| compound | space group | functional | cohesive energy [eV atom⁻¹] | measured |
|---|---|---|---|---|
| SiO2 | I-42d, #122 | AFQMC | 6.483 | SiO2 (phase not stated): cohesive energy 6.41 eV per atom |
| SrLiSb | P-6m2, #187 | AFQMC | 3.047 | - |
| SbSBr | C2/m, #12 | AFQMC | 2.912 | - |
| MgSeO4 | I-4, #82 | AFQMC | 4.080 | - |
| AgAl2S3I | Cm, #8 | AFQMC | 3.919 | - |
| wurtzite CdSe | P63mc | AFQMC | 2.611 | cohesive energy 484 kJ/mol (heats of formation) |
| CsLiZnSe2 | I-4m2, #119 | AFQMC | 3.081 | - |
| RbKBr2 | Fm-3m | AFQMC | 3.085 | - |
| LiN3 | C2/m | AFQMC | 4.098 | - |
| InBiSe2 | R3m, #160 | AFQMC | 3.012 | - |
| Cu2HOCl | P4mm, #99 | AFQMC | 3.352 | - |
| SrB2SiO6 | R-3, #148 | AFQMC | 6.439 | - |